DFT results

When defect chalcopyrite HgAl₂Te₄ is calculated with HSE06 with spin-orbit coupling, the E_g (HSE06+SOC) is 1.70 eV, the split-off energy Δ_0 at the valence-band maximum in HSE06 is 0.910 eV, the spin splitting at the top of the valence band with the HSE06 hybrid functional is 0.000 meV, the α_R (VBM, HSE06) is 0.02 eV Å, the HSE06 spin splitting at the conduction band minimum is 2 meV and the CBM Rashba splitting coefficient calculated with HSE06 is 0.18 eV Å.